Calculated properties

[HSE06] 4H-SiC (P63mc), interstitial Fe, in its lowest form at each charge (remark: not checked against measurements): relaxation volume (charge state +2, electron reservoir at the VBM) = 4.9 Å³, trace of the relaxation volume tensor for q = +2, E_F at the CBM = 5.7 Å³, dE_f/dε_∥ ((001) biaxial strain, tension positive, charge state +2, E_F = E_VBM) = -239 meV/%, strain derivative of the defect formation energy under uniaxial tension along [100], charge state +2, Fermi level at the VBM = -95 meV/%
[r2SCAN] monoclinic HfO2 (P21/c), Te(O), in its lowest form at each charge (remark: not checked against measurements): relaxation volume (charge state -1, electron reservoir at the VBM) = 16.1 Å³, trace of the relaxation volume tensor for q = -1, E_F at the CBM = 15.2 Å³
[HSE06] diamond cubic Si (Fd-3m), Al(Si)-O(i) complex, in its lowest form at each charge: relaxation volume (charge state -1, electron reservoir at the VBM) = 16.3 Å³, trace of the relaxation volume tensor for q = -1, E_F at the CBM = 19.2 Å³, minimum dE_f/dε over defect orientations for biaxial tensile strain in the (001) plane, q = -1, E_F at the VBM = -126 meV/%, (dE_f/dε_∥)_max over orientations, (001) biaxial strain, tension positive, q = -1, E_F = E_VBM = -125 meV/%, lowest slope of formation energy vs. tensile strain among defect orientations, uniaxial stress along [110], charge -1, Fermi level at the valence band maximum = -103 meV/%, upper limit over orientations of the formation energy vs. tensile strain slope, uniaxial stress along [110], charge -1, Fermi energy at the valence band edge = -15 meV/%
[HSE06] α-Al2O3, As(Al), in its lowest form at each charge (remark: not checked against measurements): relaxation volume (charge state -1, electron reservoir at the VBM) = 12.8 Å³, trace of the relaxation volume tensor for q = -1, E_F at the CBM = 4.5 Å³
[DD-r2SCAN] C (Fd-3m), N(C)-V(C) complex, in its lowest form at each charge: relaxation volume of the defect with charge 0 = 0.2 Å³, lowest (most negative or least positive) strain derivative of the formation energy among defect orientations, (001) biaxial tension, q = 0 = -53 meV/%, biaxial strain coefficient of the defect formation energy ((001) plane, tensile positive), highest value over all orientations, charge state 0 = 7 meV/%, lowest slope of formation energy vs. tensile strain among defect orientations, uniaxial stress along [110], charge 0 = -46 meV/%, highest slope of formation energy vs. tensile strain among defect orientations, uniaxial stress along [110], charge 0 = 51 meV/%
[HSE06] wurtzite GaN (P63mc), O on N's site, in its lowest form at each charge (remark: not checked against measurements): relaxation volume (charge state +1, electron reservoir at the VBM) = 0.7 Å³, trace of the relaxation volume tensor for q = +1, E_F at the CBM = 6.8 Å³, dE_f/dε_∥ ((001) biaxial strain, tension positive, charge state +1, E_F = E_VBM) = -42 meV/%, strain derivative of the defect formation energy under uniaxial tension along [100], charge state +1, Fermi level at the VBM = -14 meV/%
[r2SCAN] InGaZnO4 (indium gallium zinc oxide) (P2/m), Si(Ga)-V(Ga) complex, with its cations ordered, in its lowest form at each charge (remark: not checked against measurements): relaxation volume (charge state -2, electron reservoir at the VBM) = -0.2 Å³, trace of the relaxation volume tensor for q = -2, E_F at the CBM = -6.5 Å³, dE_f/dε_∥ ((001) biaxial strain, tension positive, charge state -2, E_F = E_VBM) = -105 meV/%, strain derivative of the defect formation energy under uniaxial tension along [100], charge state -2, Fermi level at the VBM = 16 meV/%